DFT results

* stepped Ru(10$\bar{1}$5) with one Ru atom at a depth of 2.3 Å replaced by Mo: rev-vdW-DF2 height of the molybdenum atom over the uppermost atoms of the pristine surface -2.25 Å, deviation of the molybdenum atom from the regular lattice position 0.04 Å, distance between Mo and the closest Ru atom 2.52 Å, Bader net atomic charge Q(Mo) 0.82 e, maximum host-atom displacement Δr$_{max}$ 0.03 Å
* single molybdenum atom substituted into the iridium lattice 4.4 Å beneath the (111) face: rev-vdW-DF2 height of the molybdenum atom over the uppermost atoms of the pristine surface -4.39 Å, deviation of the molybdenum atom from the regular lattice position 0.01 Å, distance between Mo and the closest Ir atom 2.70 Å, Bader net atomic charge Q(Mo) 1.10 e, maximum host-atom displacement Δr$_{max}$ 0.04 Å
* Mo substituting for one Al atom at a depth of 1.1 Å in Al-terminated Al$_{3}$Ta(110): rev-vdW-DF2 height of the molybdenum atom over the uppermost atoms of the pristine surface -1.24 Å, deviation of the molybdenum atom from the regular lattice position 0.19 Å, distance between Mo and the closest Al atom 2.73 Å, distance between Mo and the closest Ta atom 2.78 Å, Bader net atomic charge Q(Mo) -0.79 e, maximum host-atom displacement Δr$_{max}$ 0.11 Å